Simulation summary

- Ni1 Si1 Zr1 (space group #62): r2SCAN meta-GGA resistivity times mean free path along worst axis 127 ×10⁻¹⁶ Ω m²
- B2 Fe5 Ge1 Nb2 (space group #127): r2SCAN meta-GGA resistivity times mean free path along worst axis 51.3 ×10⁻¹⁶ Ω m², spin polarisation of current 1 %